Computed values

Within r2SCAN+rVV10 shifted to the HSE06 gap, C₇H₉NO₂S (P1) is found to have a direct-transition absorption onset at α = 1 × 10⁴ cm⁻¹ of 5.11 eV, a theoretical absorption edge offset above Eg of 0.01 eV, a direct-transition absorption onset at α = 10 × 10⁴ cm⁻¹ of 5.19 eV, an α_dir(589 nm) of 0.00 per μm and an ideal solar cell efficiency η (thickness L = 0.5 μm, direct absorption) of 0.0 %.
Within r2SCAN shifted to the HSE06 gap+SOC, LiTlZnBr4 (P21/m) is found to have a direct-transition absorption onset at α = 1 × 10⁴ cm⁻¹ of 4.51 eV, a theoretical absorption edge offset above Eg of 0.19 eV, a direct-transition absorption onset at α = 10 × 10⁴ cm⁻¹ of 4.74 eV, an α_dir(589 nm) of 0.00 per μm and an ideal solar cell efficiency η (thickness L = 0.5 μm, direct absorption) of 0.0 %.
Within r2SCAN+rVV10 shifted to the HSE06 gap, C₃H₅N₄NaO₆ (P2₁/c) is found to have a direct-transition absorption onset at α = 1 × 10⁴ cm⁻¹ of 4.93 eV, a theoretical absorption edge offset above Eg of 0.30 eV, a direct-transition absorption onset at α = 10 × 10⁴ cm⁻¹ of 5.94 eV, an α_dir(589 nm) of 0.00 per μm and an ideal solar cell efficiency η (thickness L = 0.5 μm, direct absorption) of 0.0 %.
lithium iron orthosilicate (Li₂FeSiO₄) (Pmn2₁) was studied in r2SCAN+U shifted to the HSE06 gap, where its direct-transition absorption onset at α = 1 × 10⁴ cm⁻¹ equals 3.95 eV, its theoretical absorption edge offset above Eg equals 0.23 eV, its direct-transition absorption onset at α = 10 × 10⁴ cm⁻¹ equals 6.42 eV, its α_dir(589 nm) equals 0.00 per μm and its ideal solar cell efficiency η (thickness L = 0.5 μm, direct absorption) equals 0.1 %.
Within r2SCAN shifted to the HSE06 gap, K₃LaP₂O₈ (P2₁/m) is found to have a direct-transition absorption onset at α = 1 × 10⁴ cm⁻¹ of 6.89 eV, a theoretical absorption edge offset above Eg of 0.06 eV, a direct-transition absorption onset at α = 10 × 10⁴ cm⁻¹ of 7.10 eV, an α_dir(589 nm) of 0.00 per μm and an ideal solar cell efficiency η (thickness L = 0.5 μm, direct absorption) of 0.0 %.
Within r2SCAN+rVV10 shifted to the HSE06 gap, ZrK₂I₂Br₄ (C2/m) is found to have a direct-transition absorption onset at α = 1 × 10⁴ cm⁻¹ of 3.36 eV, a theoretical absorption edge offset above Eg of 0.03 eV, a direct-transition absorption onset at α = 10 × 10⁴ cm⁻¹ of 3.44 eV, an α_dir(589 nm) of 0.00 per μm and an ideal solar cell efficiency η (thickness L = 0.5 μm, direct absorption) of 1.9 %.
Within r2SCAN+rVV10 shifted to the HSE06 gap, C₁₀H₁₂AgF₄N₂NbO₃ (Cmme) is found to have a direct-transition absorption onset at α = 1 × 10⁴ cm⁻¹ of 3.87 eV, a theoretical absorption edge offset above Eg of 0.68 eV, a direct-transition absorption onset at α = 10 × 10⁴ cm⁻¹ of 4.94 eV, an α_dir(589 nm) of 0.00 per μm and an ideal solar cell efficiency η (thickness L = 0.5 μm, direct absorption) of 0.4 %.
CaSeO₄·2H₂O (C2/c) was studied in r2SCAN+rVV10 shifted to the HSE06 gap, where its direct-transition absorption onset at α = 1 × 10⁴ cm⁻¹ equals 6.50 eV, its theoretical absorption edge offset above Eg equals 0.08 eV, its direct-transition absorption onset at α = 10 × 10⁴ cm⁻¹ equals 7.37 eV, its α_dir(589 nm) equals 0.00 per μm and its ideal solar cell efficiency η (thickness L = 0.5 μm, direct absorption) equals 0.0 %.
Cs2Zn3PuF12 (R-3m) was studied in r2SCAN shifted to the HSE06 gap, where its direct-transition absorption onset at α = 1 × 10⁴ cm⁻¹ equals 4.19 eV, its theoretical absorption edge offset above Eg equals 1.22 eV, its direct-transition absorption onset at α = 10 × 10⁴ cm⁻¹ equals 5.80 eV, its α_dir(589 nm) equals 0.00 per μm and its ideal solar cell efficiency η (thickness L = 0.5 μm, direct absorption) equals 0.4 %.
Within r2SCAN+U+rVV10 shifted to the HSE06 gap, brucite-type manganese dihydroxide is found to have a direct-transition absorption onset at α = 1 × 10⁴ cm⁻¹ of 4.04 eV, a theoretical absorption edge offset above Eg of 0.53 eV, a direct-transition absorption onset at α = 10 × 10⁴ cm⁻¹ of 5.65 eV, an α_dir(589 nm) of 0.00 per μm and an ideal solar cell efficiency η (thickness L = 0.5 μm, direct absorption) of 0.2 %.
Cs4TiS4 (P42/nmc) was studied in r2SCAN+rVV10 shifted to the HSE06 gap, where its direct-transition absorption onset at α = 1 × 10⁴ cm⁻¹ equals 3.81 eV, its theoretical absorption edge offset above Eg equals 0.15 eV, its direct-transition absorption onset at α = 10 × 10⁴ cm⁻¹ equals 3.88 eV, its α_dir(589 nm) equals 0.00 per μm and its ideal solar cell efficiency η (thickness L = 0.5 μm, direct absorption) equals 0.3 %.
calcite-type indium(III) borate was studied in r2SCAN shifted to the HSE06 gap, where its direct-transition absorption onset at α = 1 × 10⁴ cm⁻¹ equals 5.22 eV, its theoretical absorption edge offset above Eg equals 0.52 eV, its direct-transition absorption onset at α = 10 × 10⁴ cm⁻¹ equals 6.95 eV, its α_dir(589 nm) equals 0.00 per μm and its ideal solar cell efficiency η (thickness L = 0.5 μm, direct absorption) equals 0.0 %.